Q: What does r²SCAN+rVV10 give for PtOF₂ (Pnnm, #58)?
A: The density is 8.81 g/cm³, the energy above competing phases is 4 meV/atom and the cohesive energy is 3.85 eV/atom.

Q: What does r²SCAN+rVV10 give for CuInTe₂ (P3̄m1, #164) (without spin polarization)?
A: The energy of formation is -0.24 eV per atom.
In the lab, CuInTe2 (I-42d) shows a formation enthalpy of -107.1 kJ/mol, or -0.2775 eV/atom.